DFT results

* a single Co adatom on Cu(111) under 1.5% of biaxial compression: PBEsol (remark: not checked against measurements) minimum activation energy for surface diffusion by hopping 0.038 eV
* isolated Ru adatom on Ru(0001) with 0.25 ML of Mn substituted into the surface layer: r²SCAN+rVV10 (remark: not checked against measurements; the added element's arrangement is assumed) minimum activation energy for surface diffusion by hopping 0.900 eV